Simulation summary

Q: What does r2SCAN meta-GGA give for K$_{2}$InGaS$_{4}$ (space group Pc)?
A: The harmonic mean of the directional hole effective masses is 1.127 m_0 and the energy of mixing ΔE$_{mix}$ (reference states: KInS$_{2}$ and KGaS$_{2}$, both in space group Pna21) is 1.278 meV atom⁻¹.

Task: estimate the PBEsol+D3(BJ) result for Al$_{3}$GaS$_{4}$F$_{4}$ (space group P3m1).
Answer: harmonic mean of the directional hole effective masses 1.970 m_0

Task: estimate the HSE06 hybrid DFT result for Li$_{3}$SbO$_{4}$ (space group P2/c) (remark: doubtful).
Answer: harmonic mean of the directional hole effective masses 1.659 m_0

Q: What does PBEsol+D3(BJ) give for BrCl (space group Cmcm)?
A: The harmonic mean of the directional hole effective masses is 1.584 m_0.

Task: estimate the GGA-PBEsol result for CsRhSe$_{2}$ (space group R$\bar{3}$m) (remark: doubtful).
Answer: harmonic mean of the directional hole effective masses 0.850 m_0

Q: What does GAM give for ScGaAl$_{8}$N$_{10}$ (space group C2/m)?
A: The harmonic mean of the directional hole effective masses is 0.540 m_0 and the energy of mixing ΔE$_{mix}$ (reference states: GaAl$_{4}$N$_{5}$ and ScAl$_{4}$N$_{5}$, both in space group Immm) is -5.237 meV atom⁻¹.

Q: What does DFT-LDA give for NbSe$_{2}$Cl$_{2}$ (space group P$\bar{1}$) (remark: doubtful)?
A: The harmonic mean of the directional hole effective masses is 2.208 m_0.

Q: What does rev-vdW-DF2 give for ZrCl$_{4}$ (space group P2/c) (remark: doubtful)?
A: The harmonic mean of the directional hole effective masses is 1.712 m_0.

Q: What does DFT-LDA give for MgAu$_{2}$F$_{8}$ (space group C2/m) (remark: doubtful)?
A: The harmonic mean of the directional hole effective masses is 4.614 m_0.

Q: What does GGA-PBEsol give for Sr$_{12}$Si$_{3}$GeO$_{4}$ (space group Pm) (remark: doubtful: the gap is so narrow that the bands may be inverted)?
A: The harmonic mean of the directional hole effective masses is 0.144 m_0.

Q: What does r2SCAN meta-GGA give for Ta$_{2}$VO$_{6}$ (space group C2/m) (remark: doubtful)?
A: The harmonic mean of the directional hole effective masses is 6.351 m_0.

Task: estimate the r2SCAN meta-GGA result for K$_{4}$Au$_{4}$Se$_{7}$S (space group Imm2).
Answer: harmonic mean of the directional hole effective masses 1.702 m_0 and energy of mixing ΔE$_{mix}$ (reference states: KAuSe$_{2}$ and KAuS$_{2}$, both in space group P4/mbm) 2.123 meV atom⁻¹